Simulation summary

Calculations on a single Ni adatom at an A step (with a square microfacet) of Hf(0001) with DFT (PBEsol) yield a shortest distance to an Hf atom at the bottom of the step of 2.49 angstrom and a Hirshfeld spin moment, absolute value, at the step's foot of 0.00 μB.